First-principles data

Crystal & System & Functional & Remark & Axial hyperfine parameter b of ⁹¹Zr (defined by A∥ = a + 2b) [MHz] \\
\hline
monoclinic ZrO$_{2}$ & point defect $\mathrm{Cl_{O}}$, charge 0, spin 1/2, on the O site with 3 Zr at a mean 2.09 Å, about C1 symmetry, nucleus: Zr with 7 O at 2.03 to 2.32 Å, 4.02 Å from the atom with the most spin & HSE & hardly checked against measurements for such a metal; the orbital term is left out, and may be large; the isotropic part lacks core polarization & 0.80 \\